When (NH4)2SrFe(CN)6·2H2O in C2/c is calculated with r2SCAN+rVV10, the bulk elastic modulus is 37 GPa.

When orthorhombic Ca$_3$Pd$_2$Au in Cmmm, No. 65 is calculated with r2SCAN, the average Bader volume of Ca is 13.6 Å^3, the average Bader volume of Pd is 30.2 Å^3 and the average Bader volume of Au is 32.0 Å^3.

When monoclinic Ba$_2$HfF$_8$ in Cm, No. 8 is calculated with r2SCAN, the energy above the ground-state hull is 59 meV/atom, the E$_{coh}$ is 5.76 eV atom⁻¹, the density ρ is 5.92 g/cm^3 and the formation enthalpy with spin-orbit coupling is -4.171 eV atom⁻¹.

When monoclinic Rb$_3$DyBi$_2$Te$_6$ in C2/m, No. 12 is calculated with r2SCAN+rVV10 shifted to the HSE06 gap (remark: 4f levels left out), the computed blueshift of the absorption onset from the bandgap is 0.20 eV, the lowest photon energy with direct absorption coefficient α$_{dir}$ ≥ 10 μm⁻¹ is 2.51 eV, the α$_{dir}$(589 nm) is 0.00 per μm and the ideal solar conversion efficiency of a 0.5 micron thick PV cell without phonon-assisted absorption is 12.4 %.